substrate-free ultrathin film of anatase-type TiO2 (parent space group I41/amd, (001) orientation, 6 cation layers), (2×2) surface cell of 57 Å², 6 HF adsorbed per side by one-shot HSE06 on r²SCAN+rVV10 orbitals and geometries (remark: not checked against measurements; some molecules are loosely bound and turn easily; sensitive to the arrangement of H; one-shot gaps come out too wide in this compound; the k-mesh can miss a band edge) → electron affinity (mean of both faces) 4.48 eV, calculated band gap (counting any surface states) 4.06 eV
SiHCl3 on a Si(100)-(2×1) slab whose dimer atoms each carry one H, molecular adsorption, coverage 0.85 nm⁻² by RPBE-D3//r²SCAN+rVV10 (remark: not checked against measurements) → adsorption energy (negative if bound) -0.30 eV
B in place of one Ta atom 1.3 Å below the Al-terminated Al3Ta(110) surface, B relaxes off the site by rev-vdW-DF2 → height of B above the clean surface's top atoms -2.23 Å, displacement of B from the lattice site 1.60 Å, distance from B to the nearest Al 2.12 Å, distance from B to the nearest Ta 2.26 Å, Bader charge of B -2.44 e, largest displacement of a host atom 0.36 Å
gas-phase reaction SeH(NHMe) → SeH + NHMe by a collision-limit estimate on ωB97M-V//PBE0-D3(BJ) (remark: not checked against measurements) → log10 of an upper bound on the high-pressure rate constant in s⁻¹ (200 °C) -5.9, log10 of an upper bound on the high-pressure rate constant in s⁻¹ (300 °C) -1.8, log10 of an upper bound on the high-pressure rate constant in s⁻¹ (400 °C) 1.1
the gas-phase dissociative electron attachment e⁻ + Ta(OEt)2 → Ta(OEt)⁻ + OEt by ωB97M-V//ωB97X-D3(BJ) (remark: not checked against measurements; a ground state's spin is unsure; a structure keeps a stray imaginary mode) → thermochemical threshold energy at 0 K 5.10 eV
amorphous SiBCN (hydrogen content 8 at.%, cell composition Si28B24N54C8H10), reaction Si-N + H2 → Si-H + H-N of one molecule with one Si-N bond, one representative bond of length 1.75 Å between the attacked Si (bound to 4 N) and the departing N (bound to 1 B and 2 Si, at 109° and 129° to the bond) by transition-state theory on r²SCAN+rVV10 (remark: not checked against measurements; the glass is a bond-switching model; this glass's gap and easiest reactions may be those of defects; the attacked bond doesn't fully break; no tunnelling or back reaction) → log10 of the rate constant in s⁻¹ (once the molecule is beside the bond, 400 °C) -7.8, log10 of the rate per bond in s⁻¹ (in equilibrium with the gas at 1 bar, 400 °C) -16.9, log10 of the rate constant in s⁻¹ (once the molecule is beside the bond, 900 °C) 0.4, log10 of the rate per bond in s⁻¹ (in equilibrium with the gas at 1 bar, 900 °C) -7.1
bare Al(110) following chlorine adsorption, 4.4 × 10¹⁴ cm⁻² Cl added, removal of one surface atom as AlCl(g), A = 0.90 nm² per surface cell by r²SCAN+rVV10 (remark: not checked against measurements; an upper bound) → removal energy (at the easiest site found, with any ligands taken from the surface) 2.51 eV
tetragonal PSn by PBEsol (remark: not checked against measurements) → electron-phonon coupling constant λ 0.358, transport electron-phonon coupling constant λ_tr (along a) 0.394, transport electron-phonon coupling constant λ_tr (along c) 0.344, logarithmic average phonon energy ω_log 16.9 meV
MgO:Be (rock salt, 4 Be_Mg in 16 f.u.), lowest arrangement found, stress-free, space group Pmn21, pseudocubic axes a ≤ b ≤ c by LDA (remark: not checked against measurements; includes local shifts around the defects) → mean polar displacement of Mg along a 0.079 Å, mean polar displacement of Mg along b 0.079 Å, mean polar displacement of Mg along c 0.000 Å, ionic polarization from formal charges 41.7 μC/cm²
hafnon (HfO4Si), arsenic-on-oxygen substitution, chemical potentials referenced to the elemental phases by r²SCAN with HSE06 band edges (remark: not converged with the cell's size; not checked against measurements) → formation energy with Fermi level in mid gap 9.97 eV, most stable charge with Fermi level in mid gap 0.00 e
amorphous In-Ga-Zn oxide (In:Ga:Zn = 2:1:1), O atom (bonded to 1 In, 1 Ga and 2 Zn; 2.81 Å from the defect) at an O vacancy holding one H (charge -1; as H on metal; the missing O was bonded to 1 Ga and 2 Zn; nearest metals Zn at 1.6 Å, Ga at 1.6 Å, Zn at 2.2 Å, Zn at 2.6 Å and In at 3.3 Å) by HSE06 on r²SCAN geometries (remark: such values missed their lab check; a learned potential made the glass; the structure isn't a minimum in HSE06; it may ionize in a larger cell; metals trap two of the electrons, and in HSE06 such forms are almost never as stable as charge +1) → quadrupole coupling C_Q of ¹⁷O 4.00 MHz
bond scission of adsorbed AlH2Cl that gives AlH2* and Cl* on molybdenum (110) by optB88-vdW//rev-vdW-DF2 (remark: this method puts whole depositions too far uphill) → reaction energy (each species adsorbed separately) -0.19 eV
gaseous NbEtCl4⁻, doublet, anion of: tetrachloro(ethyl)niobium by ωB97X-D3(BJ) → Nb-C distance (center to ligand) 2.135 Å, shortest Nb-Cl distance (center to ligand) 2.341 Å, longest Nb-Cl distance (center to ligand) 2.417 Å, smallest C-Nb-Cl angle 87 degrees, largest C-Nb-Cl angle 120 degrees, smallest Cl-Nb-Cl angle 91 degrees
SiO2 (amorphous, 4.1 surface OH per nm²), surface O atom (bonded to Si, and to Sn of the adsorbate; 0.4 Å below the adsorbate-free surface's top heavy atom) beside reacted Sn(NMe2)4 (turned into C8H25N4Sn (with H from the slab, on O)), surface coverage 0.69 nm⁻² by r²SCAN+rVV10 (remark: one small patch, and a learned potential made the glass; the surface is metastable, as it has a lower form; other products may be lower) → bond length O-Si 1.59 Å, bond length O-Sn (to the adsorbate) 2.05 Å
the gas-phase dissociative ionization e⁻ + CCl2I → CCl2 + I⁺ + 2 e⁻ by PBE0-D3(BJ)//ωB97X-D3(BJ) (remark: not checked against measurements) → thermochemical threshold energy at 0 K 12.24 eV
gaseous Zr(allyl)Cl3 by PBE0-D3(BJ) → shortest Zr-C distance (centre to ligand) 2.389 Å, longest Zr-C distance (centre to ligand) 2.470 Å, shortest Zr-Cl distance (centre to ligand) 2.324 Å, longest Zr-Cl distance (centre to ligand) 2.356 Å, intrinsic atomic orbital charge on the central Zr 1.29 e, Bader charge on the central Zr 2.28 e
m-HfO2, nitrogen in an interstitial position by DD-RSH-CAM (remark: the guest may have taken a host atom's site) → distance from the N atom to its nearest neighbour, Hf (charge -3) 2.08 Å
amorphous mixed oxide of indium, gallium and zinc in the atomic proportions 1:3:2, O atom (bonded to 1 In, 1 Ga and 1 Zn; 3.19 Å from the defect) at an O vacancy (charge 0; the missing O was bonded to 2 Ga and 1 Zn; nearest metals Ga at 1.5 Å, Ga at 1.8 Å, Zn at 2.7 Å, Ga at 3.4 Å and Zn at 3.5 Å) by HSE06 on r²SCAN geometries (remark: such values missed their lab check; a learned potential made the glass) → quadrupole coupling C_Q of ¹⁷O 4.15 MHz
amorphous indium zinc oxide with an atomic In:Zn ratio of 1:3, O atom (bonded to 1 In and 3 Zn; 3.40 Å from the defect) at interstitial H (charge -1; as H on metal; nearest metals Zn at 1.6 Å, Zn at 1.8 Å, Zn at 1.8 Å, Zn at 2.5 Å and Zn at 3.3 Å) by r2SCAN (remark: such values missed their lab check; a learned potential made the glass; usually not the lowest form at this charge) → quadrupole coupling C_Q of ¹⁷O 2.66 MHz, field-gradient asymmetry η 0.60
amorphous mixed oxide of indium, gallium and zinc in the atomic proportions 4:2:3, In atom (bonded to 4 O at 2.03 to 2.15 Å), no defects, quench #6 by HSE06 on r²SCAN geometries (remark: such values missed their lab check, which had only other elements; a learned potential made the glass) → quadrupole coupling C_Q of ¹¹⁵In -237 MHz
Si-terminated fluorite NiSi2(111) under a thin melt-quenched SiC layer, layer of 44 atoms per nm², mean of 2 samples, cut with its top layer 0.78 Å above the next (Ni) layer, 151 Å² surface cell by r2SCAN (remark: not checked against measurements; a learned potential made the layer) → fraction of reflected electrons that keep their in-plane wavevector 0.51, fraction of electrons reflected into another band 0.40
gaseous SiCl3(OCH2CF3), name: trichloro(2,2,2-trifluoroethoxy)silane by ωB97M-V//ωB97X-D3(BJ) (remark: not checked against measurements) → vertical ionization energy 11.83 eV, adiabatic ionization energy 10.96 eV, adiabatic electron affinity 0.68 eV, anion vertical detachment energy 2.85 eV
dissociation of CH3C* into CH3* and C* on Si-terminated C49 TiSi2(021) (lattice parameters a < c < b) by harmonic transition-state theory on rev-vdW-DF2 (remark: this method missed its lab check on barriers) → log10 of the forward rate constant in s⁻¹ (200 °C) -1.7, log10 of the forward rate constant in s⁻¹ (300 °C) 0.8, log10 of the forward rate constant in s⁻¹ (400 °C) 2.6, log10 of the backward rate constant in s⁻¹ (300 °C, per site at unit coverages) -2.6
GeIrLu (Pnma), structure optimized with r2SCAN, axes chosen so that c > a > b by PBEsol → ballistic conductance per area (across the (111) plane) 0.250 ×10¹⁵ S/m²
amorphous In-Ga-Zn oxide (In:Ga:Zn = 5:1:3), O atom (bonded to 1 In and 2 Ga; 3.49 Å from the defect) at an O vacancy holding two H (charge +2; as one H on metal and a hydroxyl; the missing O was bonded to 3 In and 1 Ga; nearest metals Ga at 1.8 Å, In at 2.3 Å, In at 2.3 Å, In at 2.3 Å and In at 3.5 Å) by r2SCAN (remark: such values missed their lab check; a learned potential made the glass) → quadrupole coupling C_Q of ¹⁷O -4.80 MHz, field-gradient asymmetry η 0.84
gaseous P(SMe)3 by PBE0-D3(BJ) → P-S distance (centre to ligand) 2.112 Å, intrinsic atomic orbital charge on the central P 0.33 e, Bader charge on the central P 0.93 e
initial complex formed between PtCl2(CO)2 and HCOOH in the gas phase before protolytic cleavage to Pt(HCOO)Cl(CO)2 and HCl, 2S+1 = 1 by PW6B95-D3(BJ)//ωB97X-D3(BJ) (remark: not checked against measurements) → enthalpy at 298 K relative to the separated reactants -33.4 kJ/mol
amorphous InGaZnO4 of low density (5.24 g/cm³), O atom (bonded to 2 In and 1 Ga; 2.99 Å from the defect) at interstitial H (charge -1; as a hydroxyl; nearest metals Ga at 2.3 Å, Zn at 2.6 Å, Ga at 2.7 Å, Ga at 3.0 Å and In at 3.6 Å) by r2SCAN (remark: not checked against measurements; a learned potential made the glass; metals trap two of the electrons, and in HSE06 such forms are almost never as stable as charge +1; without the cell's charged background, about 0.2 eV higher per unit of positive charge; with the core hole its sign may differ) → initial-state O 1s binding-energy shift (relative to its element's mean in the defect-free film) -0.23 eV, initial-state O 1s binding-energy shift (relative to the same atom without the defect) -0.06 eV
gaseous SiHCl2I⁺, doublet, cation of: dichloroiodosilane by ωB97X-D3(BJ) → lowest Hirshfeld spin population on one Cl atom 0.00, highest Hirshfeld spin population on one Cl atom 0.08, Hirshfeld spin population on the I atom 0.91
gas-phase formation of Ni(CH2CHCH2)(C2H5) and Zn(CH2CHCH2)(C2H5) from Ni(CH2CHCH2)2 and Zn(C2H5)2 via ligand exchange by ωB97X-D3(BJ) → Ni-C distance (reacting bond in the first reactant) 1.97 Å, Ni-C Mayer bond order (reacting bond in the first reactant) 1.75, Hirshfeld charge on the Ni in the first reactant 0.10 e, Zn-C distance (reacting bond in the second reactant) 1.96 Å, Zn-C Mayer bond order (reacting bond in the second reactant) 0.97, Hirshfeld charge on the Zn in the second reactant 0.48 e
CCO adsorbed on Ru(0001) with an O precoverage of 13.8 nm⁻², lateral cell area: 1.02 nm² by r²SCAN+rVV10//rev-vdW-DF2 (remark: the same calculation in rev-vdW-DF2 missed its lab check on clean surfaces) → formation energy (against CH4(g), H2O(g) and H2(g)) 4.47 eV, change in adsorption energy from the clean surface (positive if weaker) 1.68 eV
the gas-phase reaction Ta((CH3)3CN)(N(CH3)2)3 → Ta((CH3)3CN)(N(CH3)2)2 + N(CH3)2 by optB88-vdW//PBE0-D3(BJ) (remark: not checked against measurements) → reaction enthalpy at 298 K 372.2 kJ/mol